Computed values

MS-B86bl run on PdCo3GeSi3 (R3, #146), under 5 GPa finished: electronic density of states near the Fermi level (within about 0.2 eV) = 0.424 states/eV per atom
PBEsol+SOC run on NbGe2O6 (P-31m, #162) finished: electronic density of states near the Fermi level (within about 0.2 eV) = 0.356 states/eV per atom
LAK run on TaV2Ge2 (P4/mbm, #127), +1% strain applied along the [100] axis finished: electronic density of states near the Fermi level (within about 0.2 eV) = 0.645 states/eV per atom, ΔE vs. the undeformed cell = -2.256 meV/atom, uniaxial stress (tension positive) = -1.070 GPa
DFT (r2SCAN) run on TaCo (Pm-3m, #221), under biaxial strain of -1% in the (001) plane (remark: not the ground state) finished: electronic density of states near the Fermi level (within about 0.2 eV) = 0.313 states/eV per atom, average vF = 4.727 10⁵ m/s, spin polarization near the Fermi level = 38.19 %, max. atomic spin moment ms = 1.671 μ_B, M_orb for the most magnetic atomic species = 0.095 μ_B, ΔE vs. the undeformed cell = 2.958 meV/atom
mTASK run on ordered CdSe0.5Te0.5 (P4/nmm, #129) finished: electronic density of states near the Fermi level (within about 0.2 eV) = 0.115 states/eV per atom
PBEsol+SOC run on NiRhAl2 (Fm-3m, #225) finished: electronic density of states near the Fermi level (within about 0.2 eV) = 0.597 states/eV per atom
DFT (PBEsol) run on BaSbAs (P21/m, #11), -1% strain applied along the [001] axis (remark: doubtful) finished: electronic density of states near the Fermi level (within about 0.2 eV) = 0.321 states/eV per atom
DFT (PBEsol) run on Hf2ZrO (Cc, #9), under biaxial strain of +1% in the (001) plane finished: electronic density of states near the Fermi level (within about 0.2 eV) = 0.359 states/eV per atom, ΔE vs. the undeformed cell = 2.938 meV/atom, average in-plane normal stress (+ tensile, − compressive) = 2.728 GPa
vdW-DF run on VW2S6 (Cm, #8), constrained to the TaW2S6 lattice (remark: doubtful: the average over energy may be far from the value at the Fermi level itself, and can even change the other way) finished: electronic density of states near the Fermi level (within about 0.2 eV) = 0.339 states/eV per atom
r2SCAN-L run on Pt4Mn3Fe (I4/mmm, #139), constrained to the Ni4Mn3Fe lattice finished: electronic density of states near the Fermi level (within about 0.2 eV) = 0.966 states/eV per atom, spin polarization near the Fermi level = 7.25 %, max. atomic spin moment ms = 3.091 μ_B
DFT (r2SCAN) run on RuIrO4 (Cmmm, #65), +2% strain applied along the [010] axis finished: electronic density of states near the Fermi level (within about 0.2 eV) = 0.450 states/eV per atom, uniaxial stress (tension positive) = 8.371 GPa
r2SCAN+rVV10 run on Nb3Mo3GaGe (R3, #146), constrained to the Nb3Mo3SnGe lattice finished: electronic density of states near the Fermi level (within about 0.2 eV) = 0.597 states/eV per atom